Computed values

cubic PuP2O7 (Pa-3) by r2SCAN+U → magnetization M 0.40 μB/atom
monoclinic Eu4Cl9 (C2/c) by r2SCAN+rVV10 → magnetization M 2.08 μB/atom
Sc3MgIn2 (C2/m) by r2SCAN meta-GGA → magnetization M 0.00 μB/atom
orthorhombic BaAuAmSe3 (Cmcm) by r2SCAN+rVV10 → magnetization M 1.00 μB/atom
MnNi7As2 (I4/mmm) by r2SCAN meta-GGA → magnetization M 0.00 μB/atom
tetragonal Tl2Ni2O5 (P4/mmm) by r2SCAN+U → magnetization M 0.00 μB/atom
Y2MnCuC (P4/mmm) by r2SCAN meta-GGA → magnetization M 0.00 μB/atom
orthorhombic CrPd4Ag (Pmmm) by r2SCAN meta-GGA → magnetization M 0.00 μB/atom
monoclinic FeNbTe3 (P2_1/m) by r2SCAN+rVV10 → magnetization M 0.00 μB/atom
monoclinic BiNpF (C2/m) by r2SCAN meta-GGA → magnetization M 0.00 μB/atom
NaCuScCl6 (C2) by r2SCAN+U → magnetization M 0.00 μB/atom
orthorhombic La3PtGa3 (Imm2) by r2SCAN meta-GGA → magnetization M 0.06 μB/atom
monoclinic Cs2SrCo3F12 (C2/m) by r2SCAN+U → magnetization M 0.17 μB/atom
orthorhombic K2Fe(SO4)F3 (Pbcn) by r2SCAN+U → magnetization M 0.00 μB/atom
monoclinic ZrV3O9 (Cc) by r2SCAN+U → magnetization M 0.08 μB/atom
tetragonal Ba5Pt2Sn (I4/mcm) by r2SCAN meta-GGA → magnetization M 0.03 μB/atom
orthorhombic Cr2Ni5Ru (Immm) by r2SCAN meta-GGA → magnetization M 0.61 μB/atom
monoclinic Ba3Np2PuO9 (C2/m) by r2SCAN meta-GGA → magnetization M 0.00 μB/atom
monoclinic CuZnF5 (P2_1/c) by r2SCAN meta-GGA → magnetization M 0.00 μB/atom
orthorhombic Y3Co2 (Cmmm) by r2SCAN meta-GGA → magnetization M 0.00 μB/atom
Mn5Ru6Ga (Cmmm) by r2SCAN meta-GGA → magnetization M 1.24 μB/atom
tetragonal Rb2EuF4 (I4/mmm) by r2SCAN meta-GGA → magnetization M 0.99 μB/atom
K3NaNp3Se8 (R-3m) by r2SCAN+rVV10 → magnetization M 0.20 μB/atom
monoclinic CeI2Br (P2_1/m) by r2SCAN+U → magnetization M 0.25 μB/atom